First-principles data

At the r²SCAN molecular dynamics level, one impact of a neutral 15 eV He atom on clean (100) surface of tungsten (target at 0 K, bombarded at normal incidence, line of incidence 0.46 Å from W in the surface plane and 1.80 Å from W 1.5 Å beneath it, depth zero at the highest host atom, negative on the vacuum side) (remark: one trajectory, not a mean) shows a change in potential energy ΔU at t = 14.8 fs of 1.17 eV, a change in potential energy ΔU at t = 17.3 fs of 0.68 eV, a change in potential energy ΔU at t = 19.9 fs of 0.38 eV, a change in potential energy ΔU at t = 22.4 fs of 0.23 eV, a change in potential energy ΔU at t = 27.4 fs of 0.17 eV and a change in potential energy ΔU at t = 29.8 fs of 0.20 eV.
According to r²SCAN molecular dynamics, one impact of a neutral 5 eV H atom on Cl-terminated Si(100)-(2×1) (one Cl per dimer atom) (incident along the normal, on a line that passes 1.91 Å from Si 1.2 Å below the top and 0.14 Å from Si 2.5 Å below the top, slab at 0 K, depths below the host's highest atom, negative above it) (remark: one trajectory, not a mean) has a change in potential energy ΔU at t = 40.2 fs of 0.56 eV and a change in potential energy ΔU at t = 80.5 fs of 0.51 eV.
According to r²SCAN molecular dynamics, one impact of a neutral 4 eV Xe atom on clean (111) surface of platinum (incidence angle 45° from the surface normal, impact parameters 1.69 and 0.41 Å to two top-layer Pt atoms, slab at 0 K, depth measured from the topmost host atom, positive inward) (remark: one trajectory, not a mean) has a change in potential energy ΔU at t = 467 fs of 0.56 eV.
At the r²SCAN molecular dynamics level, one impact of a neutral 35 eV Ar atom on pristine (-111) facet of m-HfO2 (incident along the normal, aimed at a point 0.1 Å from the middle of the widest gap between the top atoms, on a line that passes 0.30 Å from O 2.0 Å below the top and 1.78 Å from Hf 1.5 Å below the top, slab at 0 K, depths below the host's highest atom, negative above it) (remark: one trajectory, not a mean) shows a change in potential energy ΔU at t = 1 fs of -0.04 eV, a change in potential energy ΔU at t = 6 fs of 0.00 eV, a change in potential energy ΔU at t = 11 fs of 0.38 eV, a change in potential energy ΔU at t = 16.1 fs of 1.73 eV, a change in potential energy ΔU at t = 21.3 fs of 5.89 eV and a change in potential energy ΔU at t = 27.4 fs of 15.71 eV.